Calculated properties

ordered Ge₀.₄Si₀.₆ (space group C2/m)
functional: PBEsol
formation energy: 0.02 eV per atom

In2Ga2AlP5 (space group Cm), neutral Ga vacancy (site 1 of 2), 30-atom cell, from the pure elements
functional: PBE+D3(BJ)
remark: doubtful: it includes the strain energy of another functional's geometry
formation energy: 4.21 eV